First-principles data

At the r²SCAN+D3(BJ) level, the (110) surface plane of HfV2O6 (C2/m) (12.9 Å film) (remark: doubtful: it includes the strain energy of another functional's geometry) shows a surface energy σ of 1.1 J m-2.
According to HSE06 hybrid DFT, the (010) surface plane of ZrTaW2C4 (P21/m) (6.2 Å film) (remark: doubtful: it includes the strain energy of another functional's geometry) has a surface energy σ of 3.1 J m-2.
According to DFT (PBEsol), the (110) surface plane of ZrAgAl (I4mm) (10.7 Å film) has a surface energy σ of 1.6 J m-2.
According to MS-B86bl, the (110) surface plane of BaAu2Si (I41/amd) (9.4 Å film) (remark: doubtful: it includes the strain energy of another functional's geometry) has a surface energy σ of 0.5 J m-2.
According to PET-OMAD-S (machine-learned potential), the (100) surface plane of Hf2In4Ga (P4/mbm) (15.0 Å film) has a surface energy σ of 1.3 J m-2.
According to r²SCAN+SOC, the (001) surface plane of HfTiGe (I4/mmm) (14.7 Å film) has a surface energy σ of 1.9 J m-2.
According to PET-MAD-S 1.6 (machine-learned potential), the (11-20) surface plane of LaScSe2 (R-3m) (4.0 Å film) has a surface energy σ of 0.9 J m-2.
According to CHGNet 0.3.0 (machine-learned potential), the (100) surface plane of GdCoSi3 (I4mm) (6.0 Å film) has a surface energy σ of 0.9 J m-2.
At the r²SCAN+SOC level, the (110) surface plane of La2AsSe (P4/mmm) (15.2 Å film) (remark: doubtful: it includes the strain energy of another functional's geometry) shows a surface energy σ of 0.6 J m-2.
According to r2SCAN meta-GGA, the (10-10) surface of Y2Pt3Cu (P63/mmc) (14.1 Å film) has a surface energy σ of 1.7 J m-2.
According to r2SCAN meta-GGA, the (100) surface plane of Ag4Al5 (I4/mmm) (8.6 Å film) has a surface energy σ of 0.9 J m-2.
At the HISS level, the (001) surface plane of YInO3 (yttrium indium oxide) (Pnma) (10.9 Å film) (remark: doubtful: it includes the strain energy of another functional's geometry) shows a surface energy σ of 1.5 J m-2.
According to optPBE-vdW, the (11-20) surface of Ga3B2NP4 (R3m) (5.2 Å film) (remark: doubtful: it includes the strain energy of another functional's geometry) has a surface energy σ of 0.9 J m-2.
At the HSE06 hybrid DFT level, the (10-10) surface of La3Pt2In3 (P-62m) (13.5 Å film) (remark: doubtful: it includes the strain energy of another functional's geometry) shows a surface energy σ of 1.1 J m-2.
According to DFT-LDA, the (10-10) surface plane of La6In2Sb (P-62m) (22.6 Å film) (remark: doubtful: it includes the strain energy of another functional's geometry) has a surface energy σ of 1.0 J m-2.
According to PET-MAD-S 1.6 (machine-learned potential), the (110) surface plane of ScPt2In (P4/mmm) (7.3 Å film) has a surface energy σ of 1.0 J m-2.
At the PET-OMat-S (machine-learned potential) level, the (111) surface plane of Rh3Ni (Pm-3m) (6.4 Å film) shows a surface energy σ of 1.9 J m-2.
At the HSE06 hybrid DFT level, the (100) surface plane of Fe4Ni5 (I4/mmm) (7.5 Å film) (remark: doubtful: it includes the strain energy of another functional's geometry) shows a surface energy σ of 2.2 J m-2.
According to mBEEF, the (110) surface of Mg2SeTe (P4/mmm) (11.4 Å film) has a surface energy σ of 0.2 J m-2.
According to SevenNet-0 (machine-learned potential), the (110) surface plane of Rb2PdF3Br (Amm2) (7.2 Å film) (remark: doubtful: the cells may differ in a second way, such as a distortion that only some of them made, so their differences needn't come from the stated change) has a surface energy σ of 0.2 J m-2.
According to r2SCAN meta-GGA, the (110) surface plane of Ca2AgN (Cmcm) (10.4 Å film) has a surface energy σ of 1.1 J m-2.
At the PET-MAD-S 1.6 (machine-learned potential) level, the (110) surface plane of Ir3PtAl4 (P4/mmm) (6.2 Å film) shows a surface energy σ of 2.2 J m-2.
At the DFT-LDA level, the (11-20) surface plane of Ga3B2P3Sb2 (R3m) (7.5 Å film) (remark: doubtful: it includes the strain energy of another functional's geometry) shows a surface energy σ of 0.6 J m-2.
According to mBEEF, the (110) surface of Mg2HfZn3 (P4/mmm) (8.9 Å film) (remark: doubtful: it includes the strain energy of another functional's geometry) has a surface energy σ of 1.1 J m-2.
At the DFT (PBEsol) level, the (11-20) surface plane of TiPtGa (P63/mmc) (4.4 Å film) shows a surface energy σ of 1.8 J m-2.
According to MACE-MPA-0 (machine-learned potential), the (110) surface plane of ZrCoNiSn (F-43m) (4.4 Å film) has a surface energy σ of 1.3 J m-2.
According to DFT (PBEsol), the (010) surface of orthorhombic NiGe (Pnma) (5.1 Å film) has a surface energy σ of 1.7 J m-2.
According to HSE06 hybrid DFT, the (10-10) surface plane of Mg3Y2Au4 (P-3m1) (4.1 Å film) (remark: doubtful: it includes the strain energy of another functional's geometry) has a surface energy σ of 1.1 J m-2.
According to r2SCAN meta-GGA, the (100) surface of In4GaP4As (Imm2) (8.2 Å film) has a surface energy σ of 0.7 J m-2.
According to r2SCAN meta-GGA, the (11-20) surface of VPd2Au (R3m) (5.5 Å film) (remark: doubtful) has a surface energy σ of 1.5 J m-2.
At the HSE06 hybrid DFT level, the (110) surface plane of Hf2Ti3CN4 (I4mm) (6.5 Å film) (remark: doubtful: it includes the strain energy of another functional's geometry) shows a surface energy σ of 1.4 J m-2.
At the r2SCAN meta-GGA level, the (001) surface of Tl2HgGeTe4 (I-42m) (10.5 Å film) shows a surface energy σ of 0.5 J m-2.